CH3CH(C)CH3 on the mixed aluminum/cobalt-terminated CoAl (110) surface by rev-vdW-DF2 -> shortest interfacial C–Co bond, adsorbate C to surface Co 1.83 Å, shortest interfacial C–Al bond, adsorbate C to surface Al 2.40 Å, maximum C-C bond length within the adsorbate 1.54 Å
phenol adsorbed on bare Co(0001), coverage 1.19 per nm², intact by r²SCAN+rVV10 -> closest bonding distance of adsorbate C to surface Co 2.01 Å, largest Δr(C–C) upon adsorption 0.061 Å, largest change in O-H bond length on adsorption 0.014 Å, largest change in C-H bond length on adsorption 0.012 Å
benzene adsorbed on bare CoSi2(111), ending in a Si-Co-Si trilayer, coverage 0.91 per nm², intact by r²SCAN+rVV10 -> closest bonding distance of adsorbate C to surface Co 2.14 Å, closest bonding distance of adsorbate C to surface Si 2.07 Å, largest Δr(C–C) upon adsorption 0.147 Å
C2H4 on the mixed cobalt/silicon-terminated CoSi (100) surface by rev-vdW-DF2 -> shortest interfacial C–Co bond, adsorbate C to surface Co 2.05 Å, intramolecular C–H bond length of the adsorbed species 1.09 Å, carbon–carbon bond length in the adsorbate 1.42 Å